Relaxed structures from a DFT study of a neutral Al atom on Si's site in clean Si(001)-2×1, strained by +1.5% in its plane

They can include metastable forms and reference structures, such as a clean host or a free molecule. Learned potentials proposed many of the starting structures, and made any amorphous part.

A slab (AlH32Si223, net moment 1 μB), relaxed in r2SCAN+rVV10 with the first 64 atoms held:
256
Lattice="15.6054 0 0 0 15.6054 0 0 0 32.5" pbc="T T F"
H 1.144 1.951 6
H 2.758 1.951 6
H 5.045 1.951 6
H 6.659 1.951 6
H 8.946 1.951 6
H 10.56 1.951 6
H 12.848 1.951 6
H 14.462 1.951 6
H 1.144 5.852 6
H 2.758 5.852 6
H 5.045 5.852 6
H 6.659 5.852 6
H 8.946 5.852 6
H 10.56 5.852 6
H 12.848 5.852 6
H 14.462 5.852 6
H 1.144 9.753 6
H 2.758 9.753 6
H 5.045 9.753 6
H 6.659 9.753 6
H 8.946 9.753 6
H 10.56 9.753 6
H 12.848 9.753 6
H 14.462 9.753 6
H 1.144 13.655 6
H 2.758 13.655 6
H 5.045 13.655 6
H 6.659 13.655 6
H 8.946 13.655 6
H 10.56 13.655 6
H 12.848 13.655 6
H 14.462 13.655 6
Si 0 1.951 6.955
Si 3.901 1.951 6.955
Si 7.803 1.951 6.955
Si 11.704 1.951 6.955
Si 0 5.852 6.955
Si 3.901 5.852 6.955
Si 7.803 5.852 6.955
Si 11.704 5.852 6.955
Si 0 9.753 6.955
Si 3.901 9.753 6.955
Si 7.803 9.753 6.955
Si 11.704 9.753 6.955
Si 0 13.655 6.955
Si 3.901 13.655 6.955
Si 7.803 13.655 6.955
Si 11.704 13.655 6.955
Si 0 0 8.3
Si 3.901 0 8.3
Si 7.803 0 8.3
Si 11.704 0 8.3
Si 0 3.901 8.3
Si 3.901 3.901 8.3
Si 7.803 3.901 8.3
Si 11.704 3.901 8.3
Si 0 7.803 8.3
Si 3.901 7.803 8.3
Si 7.803 7.803 8.3
Si 11.704 7.803 8.3
Si 0 11.704 8.3
Si 3.901 11.704 8.3
Si 7.803 11.704 8.3
Si 11.704 11.704 8.3
Si 1.95 0 9.64
Si 5.852 0 9.646
Si 9.753 0 9.639
Si 13.654 0 9.646
Si 1.951 3.901 9.64
Si 5.852 3.902 9.646
Si 9.754 3.902 9.638
Si 13.654 3.902 9.646
Si 1.95 7.803 9.639
Si 5.852 7.803 9.646
Si 9.753 7.803 9.638
Si 13.654 7.803 9.646
Si 1.951 11.704 9.64
Si 5.852 11.703 9.646
Si 9.754 11.704 9.638
Si 13.654 11.703 9.646
Si 1.95 1.951 10.981
Si 5.853 1.951 10.992
Si 9.753 1.951 10.978
Si 13.653 1.952 10.992
Si 1.95 5.852 10.98
Si 5.853 5.852 10.992
Si 9.754 5.852 10.978
Si 13.654 5.852 10.993
Si 1.951 9.753 10.98
Si 5.853 9.753 10.992
Si 9.754 9.753 10.978
Si 13.654 9.753 10.993
Si 1.95 13.655 10.981
Si 5.853 13.654 10.992
Si 9.753 13.654 10.978
Si 13.653 13.654 10.992
Si 0.005 1.952 12.329
Si 3.896 1.952 12.329
Si 7.812 1.952 12.329
Si 11.695 1.951 12.329
Si 0.007 5.852 12.329
Si 3.895 5.854 12.329
Si 7.812 5.852 12.329
Si 11.695 5.853 12.33
Si 0.007 9.753 12.33
Si 3.895 9.752 12.329
Si 7.812 9.753 12.329
Si 11.695 9.753 12.33
Si 0.005 13.653 12.329
Si 3.896 13.654 12.329
Si 7.812 13.653 12.329
Si 11.695 13.654 12.329
Si 0.007 0 13.67
Si 3.897 0 13.671
Si 7.82 0 13.67
Si 11.693 0 13.672
Si 0.006 3.902 13.674
Si 3.889 3.903 13.672
Si 7.813 3.902 13.674
Si 11.687 3.903 13.672
Si 0.014 7.802 13.674
Si 3.896 7.803 13.674
Si 7.821 7.802 13.673
Si 11.695 7.803 13.675
Si 0.006 11.703 13.674
Si 3.889 11.703 13.672
Si 7.813 11.703 13.674
Si 11.687 11.703 13.673
Si 1.951 0 15.029
Si 5.863 0 14.99
Si 9.757 0 15.043
Si 13.652 0 14.994
Si 1.948 3.902 15.039
Si 5.85 3.904 14.991
Si 9.75 3.903 15.046
Si 13.646 3.903 14.991
Si 1.955 7.803 15.04
Si 5.861 7.803 14.992
Si 9.758 7.803 15.047
Si 13.658 7.803 14.993
Si 1.948 11.703 15.039
Si 5.85 11.702 14.991
Si 9.75 11.702 15.046
Si 13.646 11.702 14.991
Si 5.856 1.952 16.321
Si 13.646 1.954 16.325
Si 5.86 5.854 16.327
Si 13.651 5.852 16.327
Si 5.86 9.752 16.327
Si 13.651 9.753 16.326
Si 5.856 13.653 16.321
Si 13.646 13.652 16.325
Si 1.947 1.946 16.384
Si 9.752 1.951 16.399
Si 1.953 5.852 16.395
Si 9.756 5.853 16.404
Si 1.953 9.753 16.395
Si 9.756 9.752 16.405
Si 1.947 13.66 16.384
Si 9.752 13.655 16.399
Si 3.936 1.941 17.687
Si 15.565 1.949 17.692
Si 7.766 1.956 17.707
Si 11.736 1.956 17.713
Si 3.945 5.852 17.7
Si 7.769 5.854 17.716
Si 11.743 5.856 17.716
Si 15.568 5.85 17.699
Si 11.743 9.749 17.716
Si 3.945 9.752 17.7
Si 7.769 9.752 17.716
Si 15.567 9.756 17.699
Si 11.736 13.649 17.713
Si 3.936 13.664 17.687
Si 7.766 13.65 17.708
Si 15.566 13.657 17.692
Si 3.932 0 19.044
Si 7.717 0 19.041
Si 15.523 0 19.034
Si 3.975 3.888 19.022
Si 15.573 3.895 19.037
Si 3.941 7.803 19.049
Si 15.527 7.803 19.037
Si 3.974 11.717 19.022
Si 15.573 11.711 19.037
Si 11.735 0 19.051
Si 7.777 3.903 19.062
Si 11.774 3.907 19.062
Si 7.739 7.803 19.066
Si 11.738 7.803 19.068
Si 7.777 11.702 19.062
Si 11.774 11.698 19.063
Si 1.914 0 20.258
Si 9.714 0.001 20.26
Si 1.984 3.896 20.252
Si 9.782 3.919 20.311
Si 1.92 7.803 20.258
Si 9.732 7.803 20.311
Si 1.983 11.709 20.252
Si 9.782 11.687 20.311
Si 5.821 0 20.508
Si 13.631 0 20.503
Si 5.862 3.879 20.483
Si 13.691 3.894 20.501
Si 5.832 7.802 20.514
Si 13.642 7.802 20.511
Si 5.862 11.727 20.483
Si 13.691 11.712 20.501
Si 1.953 1.95 21.572
Si 9.753 1.942 21.59
Si 1.951 5.847 21.564
Si 1.951 9.758 21.565
Si 1.953 13.655 21.572
Si 9.753 13.665 21.59
Si 9.777 5.87 21.654
Si 9.777 9.736 21.655
Si 5.853 1.946 21.903
Si 13.664 1.945 21.895
Si 5.816 5.817 21.863
Si 13.673 5.838 21.886
Si 5.816 9.788 21.863
Si 13.673 9.767 21.886
Si 5.853 13.659 21.903
Si 13.664 13.66 21.895
Si 0.125 1.846 23.113
Si 7.919 1.807 23.133
Si 11.599 2.035 23.116
Si 3.78 2.051 23.114
Si 3.77 5.737 23.104
Si 7.836 5.781 23.123
Si 11.639 5.799 23.136
Si 0.129 5.947 23.101
Si 0.129 9.657 23.102
Si 7.835 9.823 23.123
Si 11.639 9.806 23.135
Si 3.77 9.87 23.105
Si 3.78 13.555 23.113
Si 11.598 13.572 23.115
Si 0.126 13.758 23.113
Si 7.92 13.798 23.133
Si 2.9 0.001 23.842
Si 8.852 3.819 23.811
Si 1.005 3.897 23.84
Si 2.913 7.804 23.824
Si 1.005 11.707 23.841
Si 8.85 11.785 23.81
Si 10.709 0.001 23.86
Al 8.809 7.802 24.026
Si 11.217 7.803 24.298
Si 0.676 -0.001 24.528
Si 3.229 3.897 24.531
Si 11.067 3.903 24.492
Si 0.69 7.802 24.501
Si 3.23 11.71 24.532
Si 11.065 11.703 24.489
Si 8.475 0 24.575

A slab (AlH32Si223, net moment 1 μB), relaxed in r2SCAN+rVV10 with the first 64 atoms held:
256
Lattice="15.6054 0 0 0 15.6054 0 0 0 32.5" pbc="T T F"
H 1.144 1.951 6
H 2.758 1.951 6
H 5.045 1.951 6
H 6.659 1.951 6
H 8.946 1.951 6
H 10.56 1.951 6
H 12.848 1.951 6
H 14.462 1.951 6
H 1.144 5.852 6
H 2.758 5.852 6
H 5.045 5.852 6
H 6.659 5.852 6
H 8.946 5.852 6
H 10.56 5.852 6
H 12.848 5.852 6
H 14.462 5.852 6
H 1.144 9.753 6
H 2.758 9.753 6
H 5.045 9.753 6
H 6.659 9.753 6
H 8.946 9.753 6
H 10.56 9.753 6
H 12.848 9.753 6
H 14.462 9.753 6
H 1.144 13.655 6
H 2.758 13.655 6
H 5.045 13.655 6
H 6.659 13.655 6
H 8.946 13.655 6
H 10.56 13.655 6
H 12.848 13.655 6
H 14.462 13.655 6
Si 0 1.951 6.955
Si 3.901 1.951 6.955
Si 7.803 1.951 6.955
Si 11.704 1.951 6.955
Si 0 5.852 6.955
Si 3.901 5.852 6.955
Si 7.803 5.852 6.955
Si 11.704 5.852 6.955
Si 0 9.753 6.955
Si 3.901 9.753 6.955
Si 7.803 9.753 6.955
Si 11.704 9.753 6.955
Si 0 13.655 6.955
Si 3.901 13.655 6.955
Si 7.803 13.655 6.955
Si 11.704 13.655 6.955
Si 0 0 8.3
Si 3.901 0 8.3
Si 7.803 0 8.3
Si 11.704 0 8.3
Si 0 3.901 8.3
Si 3.901 3.901 8.3
Si 7.803 3.901 8.3
Si 11.704 3.901 8.3
Si 0 7.803 8.3
Si 3.901 7.803 8.3
Si 7.803 7.803 8.3
Si 11.704 7.803 8.3
Si 0 11.704 8.3
Si 3.901 11.704 8.3
Si 7.803 11.704 8.3
Si 11.704 11.704 8.3
Si 1.95 -0.001 9.641
Si 5.852 0 9.646
Si 9.753 0 9.639
Si 13.654 0 9.646
Si 1.951 3.902 9.639
Si 5.852 3.902 9.646
Si 9.754 3.902 9.639
Si 13.655 3.902 9.646
Si 1.951 7.802 9.639
Si 5.852 7.802 9.646
Si 9.753 7.802 9.638
Si 13.654 7.803 9.646
Si 1.951 11.704 9.639
Si 5.853 11.704 9.646
Si 9.754 11.704 9.638
Si 13.654 11.704 9.646
Si 1.951 1.951 10.979
Si 5.853 1.951 10.992
Si 9.753 1.951 10.978
Si 13.654 1.951 10.992
Si 1.951 5.852 10.98
Si 5.853 5.853 10.993
Si 9.753 5.852 10.979
Si 13.654 5.853 10.993
Si 1.952 9.753 10.978
Si 5.854 9.753 10.991
Si 9.753 9.753 10.977
Si 13.654 9.753 10.992
Si 1.951 13.652 10.982
Si 5.853 13.655 10.993
Si 9.753 13.654 10.979
Si 13.653 13.655 10.992
Si 0.008 1.952 12.328
Si 3.894 1.952 12.328
Si 7.812 1.952 12.33
Si 11.695 1.951 12.329
Si 0.007 5.853 12.33
Si 3.895 5.854 12.33
Si 7.812 5.852 12.33
Si 11.694 5.853 12.329
Si 0.008 9.753 12.325
Si 3.896 9.753 12.327
Si 7.812 9.753 12.328
Si 11.694 9.752 12.328
Si 0.005 13.652 12.33
Si 3.897 13.655 12.331
Si 7.812 13.654 12.331
Si 11.693 13.654 12.33
Si 0.017 -0.001 13.669
Si 3.896 0.002 13.673
Si 7.82 0.001 13.672
Si 11.694 0 13.673
Si 0.006 3.902 13.673
Si 3.888 3.903 13.672
Si 7.811 3.902 13.675
Si 11.686 3.903 13.672
Si 0.014 7.805 13.671
Si 3.895 7.805 13.674
Si 7.82 7.803 13.673
Si 11.693 7.804 13.675
Si 0.003 11.699 13.673
Si 3.892 11.701 13.673
Si 7.813 11.701 13.674
Si 11.684 11.702 13.672
Si 1.956 0.004 15.039
Si 5.861 0.003 14.991
Si 9.757 0.001 15.045
Si 1.947 3.907 15.039
Si 5.848 3.904 14.992
Si 9.749 3.903 15.046
Si 13.645 3.901 14.99
Si 1.954 7.81 15.039
Si 5.86 7.804 14.992
Si 9.756 7.802 15.048
Si 13.658 7.803 14.989
Si 1.947 11.708 15.032
Si 5.853 11.698 14.996
Si 9.748 11.698 15.048
Si 13.641 11.69 14.993
Si 13.661 15.6 14.984
Si 13.653 1.945 16.316
Si 5.857 1.954 16.326
Si 5.853 5.855 16.325
Si 13.652 5.854 16.32
Si 5.861 9.747 16.336
Si 13.635 9.742 16.338
Si 13.66 13.646 16.312
Si 5.856 13.654 16.319
Si 1.953 1.957 16.392
Si 9.753 1.953 16.403
Si 1.951 5.859 16.391
Si 9.75 5.853 16.404
Si 9.749 9.748 16.411
Si 1.947 9.765 16.389
Si 1.958 13.657 16.388
Si 9.755 13.652 16.396
Si 11.747 1.94 17.703
Si 3.942 1.964 17.699
Si 7.766 1.962 17.715
Si 15.565 1.955 17.693
Si 3.938 5.87 17.7
Si 7.76 5.853 17.712
Si 11.744 5.851 17.706
Si 15.566 5.858 17.695
Si 7.77 9.74 17.733
Si 11.723 9.725 17.738
Si 3.935 9.773 17.695
Si 15.561 9.763 17.694
Si 11.752 13.639 17.69
Si 3.946 13.666 17.698
Si 7.764 13.653 17.702
Si 15.574 13.651 17.688
Si 3.941 0.013 19.039
Si 7.725 0 19.042
Si 3.986 3.919 19.037
Si 11.798 3.898 19.034
Si 15.576 3.906 19.038
Si 3.918 7.831 19.035
Si 15.515 7.814 19.027
Si 3.989 11.72 19.044
Si 11.786 11.698 19.048
Si 15.577 11.71 19.045
Si 11.75 15.582 19.034
Si 15.538 15.602 19.022
Si 7.771 3.913 19.068
Si 7.715 7.781 19.086
Si 11.695 7.763 19.103
Si 7.77 11.706 19.056
Si 9.735 15.54 20.248
Si 1.925 0.008 20.253
Si 1.984 3.91 20.254
Si 9.81 3.868 20.259
Si 1.903 7.821 20.252
Si 1.989 11.712 20.262
Si 9.786 11.667 20.268
Si 9.682 7.682 20.375
Si 5.826 0.025 20.504
Si 5.867 3.945 20.516
Si 13.69 3.913 20.503
Si 5.787 7.828 20.507
Si 13.63 7.814 20.501
Si 5.883 11.727 20.52
Si 13.688 11.711 20.507
Si 13.647 15.591 20.481
Si 9.765 1.897 21.514
Si 1.965 1.958 21.569
Si 1.915 5.867 21.555
Si 9.752 9.708 21.577
Si 1.951 9.763 21.58
Si 9.756 13.609 21.605
Si 1.956 13.666 21.569
Si 9.755 5.674 21.754
Si 13.708 1.938 21.853
Si 5.86 1.985 21.884
Si 5.776 5.902 21.902
Si 13.7 5.875 21.894
Si 5.857 9.78 21.911
Si 13.659 9.762 21.894
Si 5.854 13.69 21.905
Si 13.668 13.662 21.898
Si 7.967 1.969 23.028
Si 11.638 1.96 23.022
Si 0.141 1.847 23.106
Si 3.794 2.074 23.112
Si 3.721 5.778 23.077
Si 0.13 5.975 23.118
Si 0.119 9.662 23.117
Si 7.952 9.804 23.11
Si 3.783 9.874 23.125
Si 11.586 9.856 23.092
Si 11.606 13.541 23.13
Si 3.781 13.577 23.112
Si 0.132 13.767 23.111
Si 11.688 5.848 23.158
Si 7.906 13.88 23.154
Al 7.73 6.206 23.377
Si 2.906 0.025 23.841
Si 0.997 3.911 23.831
Si 2.879 7.83 23.845
Si 1.002 11.713 23.842
Si 8.828 11.86 23.814
Si 10.691 15.582 23.83
Si 8.664 4.068 23.872
Si 10.686 7.855 23.898
Si 10.967 3.88 24.199
Si 0.68 0.008 24.532
Si 8.472 0.144 24.515
Si 3.218 3.929 24.503
Si 0.657 7.822 24.541
Si 3.227 11.727 24.526
Si 11.048 11.701 24.54
Si 8.528 8.096 24.67

A slab (AlH32Si223, net moment 1 μB), relaxed in r2SCAN+rVV10 with the first 64 atoms held:
256
Lattice="15.6054 0 0 0 15.6054 0 0 0 32.5" pbc="T T F"
H 1.144 1.951 6
H 2.758 1.951 6
H 5.045 1.951 6
H 6.659 1.951 6
H 8.946 1.951 6
H 10.56 1.951 6
H 12.848 1.951 6
H 14.462 1.951 6
H 1.144 5.852 6
H 2.758 5.852 6
H 5.045 5.852 6
H 6.659 5.852 6
H 8.946 5.852 6
H 10.56 5.852 6
H 12.848 5.852 6
H 14.462 5.852 6
H 1.144 9.753 6
H 2.758 9.753 6
H 5.045 9.753 6
H 6.659 9.753 6
H 8.946 9.753 6
H 10.56 9.753 6
H 12.848 9.753 6
H 14.462 9.753 6
H 1.144 13.655 6
H 2.758 13.655 6
H 5.045 13.655 6
H 6.659 13.655 6
H 8.946 13.655 6
H 10.56 13.655 6
H 12.848 13.655 6
H 14.462 13.655 6
Si 0 1.951 6.955
Si 3.901 1.951 6.955
Si 7.803 1.951 6.955
Si 11.704 1.951 6.955
Si 0 5.852 6.955
Si 3.901 5.852 6.955
Si 7.803 5.852 6.955
Si 11.704 5.852 6.955
Si 0 9.753 6.955
Si 3.901 9.753 6.955
Si 7.803 9.753 6.955
Si 11.704 9.753 6.955
Si 0 13.655 6.955
Si 3.901 13.655 6.955
Si 7.803 13.655 6.955
Si 11.704 13.655 6.955
Si 0 0 8.3
Si 3.901 0 8.3
Si 7.803 0 8.3
Si 11.704 0 8.3
Si 0 3.901 8.3
Si 3.901 3.901 8.3
Si 7.803 3.901 8.3
Si 11.704 3.901 8.3
Si 0 7.803 8.3
Si 3.901 7.803 8.3
Si 7.803 7.803 8.3
Si 11.704 7.803 8.3
Si 0 11.704 8.3
Si 3.901 11.704 8.3
Si 7.803 11.704 8.3
Si 11.704 11.704 8.3
Si 1.951 0 9.639
Si 5.853 0 9.646
Si 9.754 0 9.638
Si 13.654 0 9.646
Si 1.951 3.902 9.639
Si 5.852 3.901 9.646
Si 9.753 3.902 9.638
Si 13.654 3.901 9.646
Si 1.951 7.802 9.639
Si 5.852 7.802 9.646
Si 9.754 7.802 9.639
Si 13.654 7.802 9.646
Si 1.95 11.706 9.641
Si 5.852 11.704 9.646
Si 9.753 11.704 9.639
Si 13.654 11.704 9.646
Si 1.952 1.951 10.978
Si 5.853 1.951 10.991
Si 9.753 1.951 10.977
Si 13.654 1.951 10.991
Si 1.951 5.852 10.98
Si 5.853 5.851 10.993
Si 9.753 5.852 10.978
Si 13.654 5.851 10.993
Si 1.951 9.753 10.979
Si 5.853 9.753 10.992
Si 9.753 9.753 10.978
Si 13.654 9.753 10.992
Si 1.951 13.657 10.982
Si 5.854 13.655 10.993
Si 9.753 13.655 10.978
Si 13.653 13.655 10.992
Si 0.008 1.951 12.325
Si 3.895 1.952 12.327
Si 7.812 1.951 12.328
Si 11.694 1.952 12.328
Si 0.007 5.85 12.33
Si 3.894 5.85 12.33
Si 7.812 5.851 12.33
Si 11.694 5.851 12.329
Si 0.007 9.752 12.328
Si 3.894 9.753 12.328
Si 7.812 9.752 12.329
Si 11.695 9.753 12.329
Si 0.005 13.658 12.33
Si 3.897 13.656 12.332
Si 7.812 13.655 12.331
Si 11.694 13.656 12.33
Si 0.002 0.005 13.673
Si 3.892 0.004 13.673
Si 7.813 0.002 13.674
Si 11.685 0.003 13.672
Si 0.014 3.898 13.671
Si 3.895 3.899 13.674
Si 7.82 3.9 13.674
Si 11.693 3.901 13.675
Si 0.006 7.801 13.673
Si 3.887 7.802 13.672
Si 7.812 7.801 13.675
Si 11.686 7.802 13.672
Si 0.016 11.704 13.668
Si 3.896 11.702 13.673
Si 7.82 11.703 13.672
Si 11.694 11.705 13.673
Si 5.854 0.007 14.995
Si 9.749 0.007 15.048
Si 13.641 0.014 14.993
Si 1.954 3.894 15.039
Si 5.86 3.9 14.992
Si 9.757 3.901 15.048
Si 13.658 3.901 14.99
Si 1.947 7.797 15.039
Si 5.848 7.8 14.992
Si 9.749 7.801 15.046
Si 13.646 7.803 14.99
Si 1.955 11.699 15.039
Si 5.861 11.701 14.991
Si 9.757 11.703 15.045
Si 13.661 11.709 14.984
Si 1.946 15.601 15.032
Si 5.861 1.957 16.336
Si 13.635 1.963 16.339
Si 5.852 5.849 16.324
Si 13.652 5.85 16.32
Si 5.857 9.75 16.325
Si 13.653 9.76 16.316
Si 5.856 13.655 16.318
Si 13.66 13.664 16.312
Si 1.946 1.939 16.389
Si 9.75 1.956 16.411
Si 1.95 5.844 16.392
Si 9.751 5.851 16.404
Si 1.951 9.747 16.392
Si 9.754 9.752 16.402
Si 1.957 13.653 16.388
Si 9.755 13.658 16.396
Si 3.935 1.93 17.694
Si 15.56 1.941 17.696
Si 7.771 1.966 17.733
Si 11.723 1.979 17.741
Si 3.938 5.833 17.699
Si 15.565 5.846 17.696
Si 7.76 5.851 17.711
Si 11.744 5.852 17.706
Si 3.941 9.739 17.698
Si 7.766 9.743 17.714
Si 15.564 9.75 17.694
Si 11.748 9.764 17.703
Si 3.945 13.643 17.697
Si 7.765 13.658 17.701
Si 11.752 13.67 17.69
Si 15.573 13.66 17.69
Si 11.787 0.005 19.049
Si 3.918 3.872 19.033
Si 15.515 3.89 19.029
Si 3.985 7.784 19.035
Si 11.798 7.806 19.034
Si 15.575 7.798 19.038
Si 3.94 11.69 19.038
Si 7.725 11.705 19.04
Si 11.75 11.728 19.035
Si 15.538 11.708 19.023
Si 3.988 15.588 19.043
Si 15.576 15.6 19.047
Si 7.77 -0.001 19.055
Si 7.716 3.924 19.086
Si 11.695 3.942 19.106
Si 7.771 7.792 19.065
Si 9.735 11.771 20.248
Si 9.786 0.038 20.269
Si 1.903 3.883 20.252
Si 1.983 7.794 20.254
Si 9.81 7.838 20.256
Si 1.925 11.696 20.253
Si 1.989 15.598 20.263
Si 9.681 4.026 20.379
Si 5.786 3.875 20.505
Si 13.63 3.889 20.504
Si 5.867 7.759 20.512
Si 13.69 7.791 20.505
Si 5.826 11.678 20.501
Si 13.648 11.718 20.483
Si 5.882 15.581 20.518
Si 13.688 15.599 20.509
Si 9.763 9.808 21.51
Si 1.954 1.942 21.581
Si 9.753 1.997 21.577
Si 1.915 5.837 21.554
Si 1.964 9.745 21.568
Si 1.957 13.643 21.57
Si 9.757 13.7 21.606
Si 9.754 6.037 21.757
Si 5.857 1.923 21.908
Si 13.66 1.941 21.897
Si 5.774 5.802 21.899
Si 13.7 5.829 21.897
Si 5.86 9.718 21.879
Si 13.707 9.766 21.856
Si 5.854 13.618 21.902
Si 13.668 13.647 21.901
Si 7.966 9.73 23.023
Si 11.634 9.743 23.02
Si 3.786 1.833 23.128
Si 11.585 1.847 23.095
Si 7.95 1.892 23.105
Si 0.122 2.042 23.117
Si 0.132 5.729 23.12
Si 3.721 5.928 23.076
Si 3.795 9.631 23.109
Si 0.143 9.855 23.108
Si 0.134 13.542 23.112
Si 3.782 13.734 23.111
Si 11.605 13.766 23.133
Si 11.687 5.852 23.16
Si 7.904 13.423 23.153
Al 7.72 5.493 23.381
Si 2.881 3.877 23.846
Si 1.001 7.792 23.833
Si 2.909 11.681 23.84
Si 10.688 11.726 23.831
Si 8.825 15.443 23.812
Si 1.005 15.596 23.842
Si 10.681 3.846 23.898
Si 8.66 7.629 23.866
Si 10.961 7.82 24.193
Si 11.043 0 24.54
Si 0.659 3.882 24.543
Si 3.223 7.776 24.504
Si 8.469 11.553 24.512
Si 0.684 11.696 24.532
Si 3.23 15.584 24.525
Si 8.52 3.6 24.666
